Calculated properties

## MnNiPd6 (P4/mmm)
r2SCAN results
average Bader charge of Mn: 0.97 e
average Bader charge of Ni: 0.37 e
average Bader charge of Pd: -0.22 e

## RhPdAl2 (P4/mmm)
r2SCAN results
average Bader charge of Rh: -2.16 e
average Bader charge of Pd: -1.76 e
average Bader charge of Al: 1.96 e

## CsAg2TaS4 (Ama2)
r2SCAN+rVV10 results
average Bader charge of Cs: 0.86 e
average Bader charge of Ag: 0.36 e
average Bader charge of Ta: 1.98 e
average Bader charge of S: -0.89 e

## Tl2Fe(CO3)2 (C2/m)
r2SCAN+U+rVV10 results
average Bader charge of Tl: 0.80 e
average Bader charge of Fe: 1.59 e
average Bader charge of C: 2.34 e
average Bader charge of O: -1.31 e

## Mg3Pd2Sn (P4/mmm)
r2SCAN results
average Bader charge of Mg: 1.56 e
average Bader charge of Pd: -1.83 e
average Bader charge of Sn: -1.00 e

## MgCu6Ge2 (P4/mmm)
r2SCAN results
average Bader charge of Mg: 1.64 e
average Bader charge of Cu: -0.06 e
average Bader charge of Ge: -0.64 e

## ErAl3 (Pm-3m)
r2SCAN results
average Bader charge of Er: 1.12 e
average Bader charge of Al: -0.37 e

## TaV3Se8 (R-3m)
r2SCAN+rVV10 results
average Bader charge of Ta: 1.87 e
average Bader charge of V: 1.40 e
average Bader charge of Se: -0.76 e

## Tl2HgPaI6 (R3)
r2SCAN+rVV10 results
average Bader charge of Tl: 0.61 e
average Bader charge of Hg: -0.01 e
average Bader charge of Pa: 2.09 e
average Bader charge of I: -0.55 e

## Ba2Pd6BAs (R-3m)
r2SCAN results
average Bader charge of Ba: 1.29 e
average Bader charge of Pd: -0.36 e
average Bader charge of B: 0.13 e
average Bader charge of As: -0.55 e

## CaLaFeVO6 (P1)
r2SCAN+U results
average Bader charge of Ca: 1.61 e
average Bader charge of La: 2.15 e
average Bader charge of Fe: 1.91 e
average Bader charge of V: 2.21 e
average Bader charge of O: -1.31 e

## Y2Co3Ge4 (Cmce)
r2SCAN results
average Bader charge of Y: 1.62 e
average Bader charge of Co: -0.30 e
average Bader charge of Ge: -0.59 e